DFT results

PET-OMAD-S (machine-learned potential) gives the (110) surface of Hg2SSe (space group I-42d) (12.7 Å film) a γ_surf of 0.19 J/m2.
SCAN+rVV10 gives Ta7GeCo4 (space group Imma) (far pair) (remark: doubtful: the average over energy may be far from the value at the Fermi level itself, and can even change the other way) a density of states within about 0.4 eV of the Fermi energy of 0.851 states/eV per atom.